MeCp-precovered Ru(0001) (1.9 ligands/nm²) with adsorbed CH₂OH, surface cell area 1.59 nm² by rev-vdW-DF2 → minimum adsorbate–surface C–Ru distance 2.13 angstrom, minimum adsorbate–surface O–Ru distance 2.25 angstrom, carbon–hydrogen bond length in the adsorbate 1.10 angstrom, carbon–oxygen bond length in the adsorbate 1.49 angstrom, oxygen–hydrogen bond length in the adsorbate 0.98 angstrom